Simulation summary

amorphous 3:1:2 indium-gallium-zinc oxide, O atom (bonded to 3 In and 1 Zn at 2.00 to 2.24 Å), sample 1, generated by quenching, no defect introduced
functional: HSE06 on r2SCAN geometries
remark: such values missed their lab check; a learned potential made the glass
¹⁷O NMR quadrupolar coupling parameter C_Q: 1.73 MHz

amorphous In-Ga-Zn oxide (In:Ga:Zn = 10:1:1), O atom (bonded to 4 In; 3.04 Å from the defect) at an O vacancy (charge 0; the missing O was bonded to 3 In; nearest metals In at 1.8 Å, In at 2.3 Å, In at 2.3 Å, In at 3.1 Å and In at 3.6 Å)
functional: LAK on r2SCAN geometries
remark: such values missed their lab check; a learned potential made the glass; it may ionize in a larger cell
¹⁷O NMR quadrupolar coupling parameter C_Q: 3.24 MHz

amorphous In-Ga-O with In:Ga = 1:5, O atom (bonded to 3 Ga at 1.89 to 1.97 Å), sample 1, generated by quenching, no defect introduced
functional: HSE06 on r2SCAN geometries
remark: such values missed their lab check; a learned potential made the glass
¹⁷O NMR quadrupolar coupling parameter C_Q: 7.40 MHz

amorphous 4:1:1 indium-gallium-zinc oxide, O atom (bonded to 3 In; 3.71 Å from the defect) at an O vacancy holding one H (charge -1; as H on metal; the missing O was bonded to 1 In and 2 Ga; nearest metals Zn at 1.7 Å, In at 1.8 Å, In at 2.3 Å, In at 2.4 Å and Ga at 3.5 Å)
functional: HSE06 on r2SCAN geometries
remark: such values missed their lab check; a learned potential made the glass; metals trap two of the electrons, and in HSE06 such forms are almost never as stable as charge +1
¹⁷O NMR quadrupolar coupling parameter C_Q: 5.73 MHz

amorphous 4:2:3 indium-gallium-zinc oxide, O atom (bonded to 1 In and 3 Zn; 3.82 Å from the defect) at an O vacancy holding two H (charge +2; as one H on metal and a hydroxyl; the missing O was bonded to 1 In, 1 Ga and 2 Zn; nearest metals Ga at 1.8 Å, Zn at 2.1 Å, In at 2.5 Å, Zn at 2.9 Å and Zn at 3.5 Å)
functional: LAK on r2SCAN geometries
remark: such values missed their lab check; a learned potential made the glass
¹⁷O NMR quadrupolar coupling parameter C_Q: -1.23 MHz

amorphous Ga-Zn-O with Ga:Zn = 1:2, O atom (bonded to 1 Ga and 3 Zn; 3.15 Å from the defect) at interstitial H (charge -1; as a hydroxyl; nearest metals Zn at 2.5 Å, Zn at 2.7 Å, Zn at 2.8 Å, Ga at 2.9 Å and Ga at 3.0 Å)
functional: r2SCAN meta-GGA
remark: such values missed their lab check; a learned potential made the glass; it may ionize in a larger cell; metals trap two of the electrons, and in HSE06 such forms are almost never as stable as charge +1; the sign means little, as η is near 1
¹⁷O NMR quadrupolar coupling parameter C_Q: -1.84 MHz
quadrupole asymmetry parameter η: 0.92

amorphous In-Ga-Zn oxide (In:Ga:Zn = 2:1:1), O atom (bonded to 2 In and 2 Zn at 1.96 to 2.22 Å), defect-free, quenched sample 1
functional: LAK on r2SCAN geometries
remark: such values missed their lab check; a learned potential made the glass
¹⁷O NMR quadrupolar coupling parameter C_Q: -2.88 MHz

InGaZnO$_{4}$ with an amorphous structure, O atom (bonded to 2 In and 2 Zn at 1.94 to 2.17 Å), sample 1, generated by quenching, no defect introduced
functional: LAK on r2SCAN geometries
remark: such values missed their lab check; a learned potential made the glass
¹⁷O NMR quadrupolar coupling parameter C_Q: 1.62 MHz